DFT results

NbPdGe (P-6m2) by DFT-r2SCAN → mean atomic volume 16 Å3/atom
La4Ag3Zn (P4/mmm), at 4 GPa by DFT-PBEsol → calculated band gap Eg 0.0 eV
SnCdTe2 (P3m1), under biaxial strain of +3% in the (0001) plane by r2SCAN+rVV10 → a 4.619 Å, c lattice constant 16.34 Å, crystallographic density Dx 5.349 g/cm^3, average nearest-neighbour interatomic distance 2.866 Å, distance from tellurium to the closest atom in its first coordination shell 2.746 Å, distance from tellurium to the furthest atom in its first coordination sphere 3.014 Å
Cd2Zn3S3Se2 (Imm2) by DFT-PBEsol → wavenumber of the lowest-lying optical phonon at the Brillouin zone centre (negative if imaginary) 42.56 cm⁻¹
MgGeP2O8 (C2/m), +2% uniaxial strain along [001] by r2SCAN+D3(BJ) → mean atomic volume 10 Å3/atom
NiAs-type BaO (P63/mmc), -1.2% uniaxial strain along [1-100] by SG4 → strain energy 0.766 meV/atom, σ_uniaxial (tensile > 0) -0.866 GPa
ordered Mg0.8Cd0.2Te (R3m) by DFT-r2SCAN → mean atomic volume 34 Å3/atom
AgRu2 (P63/mmc) by MACE-MPA-0 (machine-learned potential) → enthalpy of formation 0.3 eV per atom
Co4NiPtGa6 (I4/mmm), at 15 GPa by DFT (LDA) → calculated band gap Eg 0.0 eV
ordered ZnS0.8Te0.2 (R3m), external pressure of 3 GPa by DFT-PBEsol → mean atomic volume 20 Å3/atom
Sr2RhZn (R3m) by r2SCAN+rVV10+SOC → enthalpy of formation -0.3 eV per atom
Ti4AgSiN2 (P-6m2) by HSE12s+SOC → mean atomic volume 13 Å3/atom
TiPTe (Immm), fixed TiPSe cell by DFT-r2SCAN → average nearest-neighbour interatomic distance 2.501 Å, Te-site bond length averaged over the 4 nearest neighbours 2.720 Å
ordered Cd0.25Hg0.25Zn0.5S (R3m) by DFT-r2SCAN → enthalpy of formation -0.7 eV per atom
Ca2CoO3 (P-3m1) by PBEsol+SOC → calculated band gap Eg 0.0 eV
ordered Mg0.5Cd0.5Se (R3m) by DFT-r2SCAN → calculated band gap Eg 1.9 eV